a-InGaZnO (In:Ga:Zn = 1:1:4), Zn atom (bonded to 3 O and 1 H; to 4 O without the defect; 1.81 Å from the defect) at an O vacancy holding one H (charge +1; as H on metal; the missing O was bonded to 1 Ga and 2 Zn; nearest metals Ga at 1.8 Å, Zn at 2.1 Å, Zn at 2.8 Å, Zn at 3.2 Å and Zn at 3.3 Å) by HSE06 on r²SCAN geometries (remark: such values missed their lab check; a learned potential made the glass) => quadrupole coupling C_Q of ⁶⁷Zn 18.8 MHz
amorphous Ga-Zn oxide (Ga:Zn = 2:1), Zn atom (bonded to 4 O at 1.90 to 2.25 Å), defect-free, quenched sample 6 by HSE06 on r²SCAN geometries (remark: such values missed their lab check; a learned potential made the glass) => quadrupole coupling C_Q of ⁶⁷Zn 46.7 MHz